Task: estimate the DD-PBE0 on HSE06 geometries result for Cu on Ga's site in zinc-blende GaP (space group F-43m) (charge -1, spin 1/2, about C1 symmetry, nucleus: P with 1 Cu at 2.29 Å and 3 Ga at 2.33 to 2.36 Å, 2.29 Å from the atom with the most spin) (remark: the isotropic part lacks core polarization).
Answer: ³¹P Fermi contact hyperfine constant 89.8 MHz and dipolar ³¹P hyperfine coupling T (A∥ = A_iso + 2T) 37.8 MHz